DFT results

| crystal | symmetry | system | theory | result |
|---|---|---|---|---|
| In₃NPAs | No. 8 | -0.8% uniaxial deformation along [001] | GGA-PBE | maximum distance from P to its first-shell neighbors 2.590 Å; average transverse strain 0.292 % |
| In₄Al₂P₃As₃ | No. 25 | (001) biaxial strain, ε = -2% | GGA-PBEsol | maximum distance from P to its first-shell neighbors 2.538 Å; out-of-plane strain ε⊥ for the (001) orientation 2.183 % |
| ordered In₀.₅Al₀.₅P₀.₅As₀.₅ | No. 25 | (001) biaxial strain, ε = -1.5% | GGA-PBEsol | maximum distance from P to its first-shell neighbors 2.533 Å; out-of-plane strain ε⊥ for the (001) orientation 1.592 % |
| MnPS₃ (manganese phosphorus trisulfide) | No. 12 | +0.75% uniaxial deformation along [010] | rev-vdW-DF2 | maximum distance from P to its first-shell neighbors 2.209 Å; average transverse strain -0.171 % |
| ordered Ta₀.₅Nb₀.₅P | No. 44 | (001) biaxial strain, ε = -1.6% | GGA-PBE | maximum distance from P to its first-shell neighbors 2.530 Å; out-of-plane strain ε⊥ for the (001) orientation 1.628 % |
| ordered InP₀.₂₅As₀.₇₅ | No. 25 | (001) biaxial strain, ε = +3.6% | GGA-PBE | maximum distance from P to its first-shell neighbors 2.645 Å; out-of-plane strain ε⊥ for the (001) orientation -3.997 % |
| AlB₂N₂P | No. 8 | (001) biaxial strain, ε = +1% | r²SCAN+D3(BJ) | maximum distance from P to its first-shell neighbors 2.035 Å; out-of-plane strain ε⊥ for the (001) orientation -0.415 % |
| Au4PbGeP4 | Amm2 | - | GGA-PBE | maximum distance from P to its first-shell neighbors 2.366 Å |
| sarcopside-type Ni3P2O8 | P21/c | at 6 GPa | GGA-PBEsol | maximum distance from P to its first-shell neighbors 1.603 Å; volumetric change -4.774 % |
| K2PO3F | Pnma | -1.2% uniaxial strain along [100] | r²SCAN | maximum distance from P to its first-shell neighbors 1.647 Å; average transverse strain 0.253 % |
| K2NaGaP2 | Ibam | -3% uniaxial strain along [010] | GGA-PBE | maximum distance from P to its first-shell neighbors 2.475 Å; average transverse strain 0.990 % |
| ordered NbAs₀.₅P₀.₅ | No. 44 | (001) biaxial strain, ε = -2.25% | GGA-PBEsol | maximum distance from P to its first-shell neighbors 2.515 Å; out-of-plane strain ε⊥ for the (001) orientation 2.415 % |
| GaPN₂O | No. 8 | (001) biaxial strain, ε = +3% | GGA-PBEsol | maximum distance from P to its first-shell neighbors 1.704 Å; out-of-plane strain ε⊥ for the (001) orientation -0.916 % |
| Ga3P2As | Imm2 | - | GGA-PBE | maximum distance from P to its first-shell neighbors 2.397 Å |
| Ta2Nb2AsP3 | C2 | -1% uniaxial strain along [100] | r²SCAN | maximum distance from P to its first-shell neighbors 2.571 Å; average transverse strain 0.237 % |
| ordered InP₀.₄Sb₀.₆ | No. 44 | - | r²SCAN | maximum distance from P to its first-shell neighbors 2.625 Å |
| FeNiBP | No. 6 | at p = 2 GPa | GGA-PBEsol | maximum distance from P to its first-shell neighbors 2.342 Å; volumetric change -0.817 % |
| Ga₃NPAs | No. 8 | (001) biaxial strain, ε = +1% | GGA-PBEsol | maximum distance from P to its first-shell neighbors 2.395 Å; out-of-plane strain ε⊥ for the (001) orientation -0.829 % |
| MnPO₄ (manganic phosphate) | No. 63 | (001) biaxial strain, ε = +1% | GGA-PBE | maximum distance from P to its first-shell neighbors 1.572 Å; out-of-plane strain ε⊥ for the (001) orientation -0.742 % |
| VMo3P4 | Pmm2 | +3% uniaxial strain along [001] | GGA-PBE | maximum distance from P to its first-shell neighbors 2.499 Å; average transverse strain -0.708 % |
| CdAuP₃ | No. 12 | (010) biaxial strain, ε = -2% | GGA-PBEsol | maximum distance from P to its first-shell neighbors 2.597 Å; out-of-plane strain ε⊥ for the (010) orientation 1.500 % |
| ferroelectric CDP | - | (001) biaxial strain, ε = -0.8% | GGA-PBEsol | maximum distance from P to its first-shell neighbors 1.572 Å; out-of-plane strain ε⊥ for the (001) orientation 0.702 % |
| InAl₂PAs₂ | No. 44 | (010) biaxial strain, ε = -2.4% | GGA-PBE | maximum distance from P to its first-shell neighbors 2.537 Å; out-of-plane strain ε⊥ for the (010) orientation 1.626 % |
| Ge₃N₂P₂ | No. 6 | (001) biaxial strain, ε = -2% | GGA-PBE | maximum distance from P to its first-shell neighbors 2.585 Å; out-of-plane strain ε⊥ for the (001) orientation 2.479 % |